DFT (PBEsol) gives a Ce_In center in rh-In2O3 (1-in-12 replacement) (remark: doubtful) a total magnetic moment per cell of 0.408 μB and a largest atomic spin magnetic moment of 0.449 μB.
DFT (PBEsol) gives a v_Ti× center (site 2 of 2) in orthorhombic ordered Zr0.25Ti0.75O2 (space group C222, No. 21) (supercell size: 36 atoms) a total magnetic moment per cell of 4 μB.
PBE+D3(BJ) predicts that a Ga_Se× center (site 3 of 4) in trigonal ordered In0.25Ga0.75Se (space group P3m1, No. 156) (supercell size: 32 atoms) (remark: doubtful: the moment doesn't fit the electron count, so bands are partly filled on this k-mesh) has a total magnetic moment per cell of 0.778 μB and a largest atomic spin magnetic moment of 0.096 μB.
r2SCAN meta-GGA gives a N_O center (site 2 of 2) in rhombohedral Sc2ZnSnO6 (space group R3, No. 146) (8.33% N-doped) a total magnetic moment per cell of 1 μB and a largest atomic spin magnetic moment of 0.549 μB.
WC gives a Te_I center (site 1 of 3) in trigonal ordered AgBr0.25I0.75 (space group P3m1, No. 156) (1-in-12 replacement) (remark: doubtful: the moment doesn't fit the electron count, so bands are partly filled on this k-mesh) a total magnetic moment per cell of 0.547 μB and a largest atomic spin magnetic moment of 0.177 μB.
r2SCAN meta-GGA gives Sb substituting for S (4-fold site) in CdBiS2Br (space group C2/m) (1 in 12) a total magnetic moment per cell of 1 μB and a largest atomic spin magnetic moment of 0.254 μB.
PBE+D3(BJ) gives a Ta_W center (next to 3 S and 3 Se) in trigonal ordered WS1.5Se0.5 (space group P3m1, No. 156) (1-in-8 replacement) (remark: doubtful) a total magnetic moment per cell of 0.142 μB and a largest atomic spin magnetic moment of 0.022 μB.
DFT-LDA gives triclinic Al2B12CN13 (space group P1, No. 1) (two widely spaced dopants) a total magnetic moment per cell of 2 μB and a largest atomic spin magnetic moment of 0.486 μB.